{"formula": "CdCo2S3", "sg": "Cc", "xc": "r2SCAN meta-GGA", "magnetic moment per atom [μB per atom]": 0.00}